[MACE-MPA-0 (machine-learned potential)] orthorhombic Cd₂Hg₂SSe₃ in Amm2: bulk modulus = 40 GPa
[PBEsol] monoclinic PbBiO₂F(001) slab in P2₁/m, 14.4 Å film: specific surface energy = 0.5 J/m^2
[r2SCAN] rhombohedral HgZn₄Se₂Te₃ in R3m: volume = 27 Å^3/atom
[optB88-vdW] orthorhombic PtZn₃ in Pmmn (remark: doubtful: it includes the strain energy of another functional's geometry): formation energy per atom = -0.4 eV per atom
[SCAN+rVV10] monoclinic Ti₆C₃SO in C2 (remark: doubtful: it includes the strain energy of another functional's geometry): mixing enthalpy with respect to C2/m Ti₆C₃O₂ and C2/m Ti₆C₃S₂ = 60.52 meV atom⁻¹
[HSE03] tetragonal MgZn₂Se₃(100) slab in I4̄m2, 4.0 Å film: calculated bandgap = 3.3 eV
[PBEsol] cubic NaBa₂RuO₆ in Fm3̄m: bulk modulus = 93 GPa
[SCAN] monoclinic SnGePb₃Si₃ in Cm: formation energy per atom = 0.3 eV per atom